{"formula": "CuZr2Sb3", "sg": "P-4m2, #115", "case": "(001)-oriented surface", "xc": "r2SCAN", "vacuum work function [eV]": 4.7}
{"formula": "GaRh2Mg", "sg": "P6_3/mmc, #194", "case": "(11-21)-oriented surface", "xc": "r2SCAN", "vacuum work function [eV]": 4.4}
{"formula": "VTiB3", "sg": "Cmcm, #63", "case": "(131)-oriented surface", "xc": "PBEsol", "vacuum work function [eV]": 4.6}
{"formula": "Hf2Se3", "sg": "Fddd, #70", "case": "(111)-oriented surface", "xc": "r2SCAN", "vacuum work function [eV]": 4.4}
{"formula": "Tm3Pt3Ga8", "sg": "Immm", "case": "(100) surface", "xc": "r2SCAN", "vacuum work function [eV]": 4.2}
{"formula": "PtSrSb", "sg": "P-6m2, #187", "case": "(11-21)-oriented surface", "xc": "r2SCAN", "vacuum work function [eV]": 3.7}
{"formula": "Sn3Au2IrNa3", "sg": "P-62m, #189", "case": "(10-10)-oriented surface", "xc": "r2SCAN", "vacuum work function [eV]": 3.1}
{"formula": "Hf2(OH)2C", "sg": "R-3m, #166", "case": "(0001)-oriented surface", "xc": "r2SCAN+D4", "vacuum work function [eV]": 2.4}
{"formula": "Pd7AgO12", "sg": "P2/m, #10", "case": "(11-2)-oriented surface", "xc": "r2SCAN", "vacuum work function [eV]": 6.1}
{"formula": "Pd8Rh9Mn4Mg12Sr2", "sg": "P-3m1, #164", "case": "(0001)-oriented surface", "xc": "r2SCAN+rVV10", "vacuum work function [eV]": 2.5}
{"formula": "MnB13C", "sg": "Ima2, #46", "case": "(110)-oriented surface", "xc": "r2SCAN", "vacuum work function [eV]": 4.9}
{"formula": "CaF2-type platinum dialuminide", "case": "(111)-oriented surface", "xc": "r2SCAN", "vacuum work function [eV]": 4.2}